With r²SCAN, we obtain for Lu4S5O [C2] an average electron effective mass of 0.79 m_0.

With GGA-PBEsol, we obtain for diindium pentatelluride [I4/m] an average electron effective mass of 0.30 m_0.

Calculations on a sheet of Al2TeS with GLLB-SC yield an average electron effective mass of 0.54 m_0.

Calculations on Sn2SiGeO8 [Immm] with PBEsol+D3(BJ) yield an average electron effective mass of 0.23 m_0.